Computed values

Task: estimate the PBEsol result for 2H-CaGe2.
Answer: mean atomic volume 23 A^3/atom

Q: What does rVV10 give for SnSiTe (P4/nmm)?
A: The mean atomic volume is 27 A^3/atom.